| formula | symmetry | method | remark | heat of formation [eV atom⁻¹] |
|---|---|---|---|---|
| Cs₂Te₅ | #12 | DFT-PBEsol | - | -0.6 |
| ordered Hf₀.₅Ti₁.₅Sn | #156 | DFT (r2SCAN) | - | -0.3 |
| Ga4S4TeSe | Cm | r²SCAN+D3(BJ) | - | -0.6 |
| Ca₃O₆Te | #148 | DFT (LDA) | - | -2.8 |
| W3In | P4/mmm | r²SCAN+SOC | - | 0.5 |
| Al₅Co₄Pt | #83 | PET-OMat-S (machine-learned potential) | - | -0.7 |
| Cu₁₂Ga₃Ir | #123 | SevenNet-0 (machine-learned potential) | - | 0.0 |
| PbTi₅ | #65 | MACE-MPA-0 (machine-learned potential) | doubtful: it relaxed to a cell whose proportions differ from the given one's by over 8% | 0.0 |